| formula | case | functional | remark | result |
|---|---|---|---|---|
| reaction Al(acac)I* → AlI* + acac* on Al-terminated NiAl(100) | acac: acetylacetonate | rev-vdW-DF2 | this method puts whole depositions too far uphill | ΔE of reaction with adsorbates at infinite separation 0.03 eV |
| reaction Ru(acac)3* + H* → Ru(acac)2* + Hacac* on Al/Ru-terminated RuAl(110) | Hacac: acetylacetone (enol), acac: acetylacetonate | RPBE//rev-vdW-DF2 | this method puts whole depositions too far uphill | ΔE of reaction with adsorbates at infinite separation 0.16 eV |
| reaction MoO(acac)2(OH)* → MoO(acac)2* + OH* on Mo(111) | acac: acetylacetonate | optB88-vdW//rev-vdW-DF2 | this method puts whole depositions too far uphill; close to its periodic image, so may depend on the cell's size | ΔE of reaction with adsorbates at infinite separation 0.05 eV |
| hydroxylated MgO(111) with 13.1 bridging OH per nm² | reaction O-Mg(C5H5)* + O3 → O-Mg(C5H5O3)* (oxidant's insertion; following O-H* + MgCp2 → O-Mg(C5H5)* + CpH; the grafted Mg is bonded to one O and two OH of the surface), surface supercell of 0.91 nm² | RPBE//r²SCAN+rVV10 | not checked against measurements | reaction energy from separated reactants to product -0.40 eV |
| splitting of adsorbed SiHCl3 into adsorbed SiHCl2 and one chlorine adatom on Si-terminated TaSi2(10-12) with silicon predeposited at an areal density of 11.8 atoms/nm² | A = 1.53 nm² | optB88-vdW//rev-vdW-DF2 | not checked against measurements | ΔE of reaction with adsorbates at infinite separation -1.04 eV |
| otherwise saturated H/Si(110) surface | reaction Ge2H5* + H* → GeH2* + GeH4(g) (elimination from an adsorbed fragment; the group's GeH3 leaves with the other site's H, and its Ge atom bonds to that site) at two bonded surface atoms (Si-Ge2H5 and Si-H), simulation cell of area 1.25 nm² | HSE06-D3(BJ)//r²SCAN+rVV10 with a ωB97M-V cluster correction | not checked against measurements | reaction energy to the separated products 2.00 eV; surface reaction energy before desorption of the gaseous product 1.79 eV; desorption energy of the gas-phase product 0.21 eV |
| amorphous SiO2 with 4.1 OH per nm² | etch step (*O)2SiF2 + HF(g) + NH3(g) → (*O)SiF3 + *OH + NH3(g) (HF breaking the Si-O back bond, with NH3 as the proton's relay), at a site where one Si atom starts bonded to F at 1.58, F at 1.58, O at 1.59, O at 1.61 Å, 1.45 nm² cell | r²SCAN+rVV10 | not checked against measurements; one patch of a glass that a learned potential made; one site of one small amorphous model; the reference surface relaxed to a lower form; the surface is metastable, as it has a lower form | energy of the separated products relative to the separated reactants -0.32 eV; ΔE (separated reactants → separated products, best site) -0.53 eV |
| Al(CH3)3* → Al(CH3)2* + CH3* on the (111) face of Al3Sc, Al/Sc-terminated, with 3.0 Cp nm⁻² preadsorbed | A = 2.03 nm² | RPBE//rev-vdW-DF2 | this method puts whole depositions too far uphill; the surface itself rearranges; may include a further rebuilding of the surface | ΔE of reaction with adsorbates at infinite separation 0.29 eV |